According to RPBE, intergranular diffusion of Cl along the Σ5 (001) twist grain boundary of fcc Rh (remark: the same calculation in r2SCAN missed its lab check) has a migration energy of the Cl–vacancy pair on Rh sites along [310] of 1.45 eV and a migration energy of the Cl–vacancy pair on Rh sites along [1̄30] of 1.46 eV.